formula & space group & system & theory & result \\
\hline
CrF3 & R-3c & (01-12) surface, ending in half a plane of F over F and Cr, from the bulk band edges & r2SCAN+U & IP 9.37 eV \\
NdFe4Sb12 skutterudite(111) surface & - & terminated by half a layer of Fe, with 3 Sb beneath & r2SCAN & E_vac − E_F 4.33 eV \\